RuAl [Pm-3m], free-standing 1.04 nm thick (100) film, 7 atomic layers, both faces Al-terminated, with 5.6 Cl atoms/nm² adsorbed in an ordered layer on the top face, 300 K, current along [011] | PBEsol on rescaled r²SCAN geometries (remark: not checked against measurements) | width-normalized ballistic conductance at ΔE_F = -0.2 eV: 12.8 G₀/nm | width-normalized ballistic conductance at ΔE_F = -0.1 eV: 12.1 G₀/nm | width-normalized ballistic conductance at ΔE_F = +0.1 eV: 8.73 G₀/nm | width-normalized ballistic conductance at ΔE_F = +0.2 eV: 7.93 G₀/nm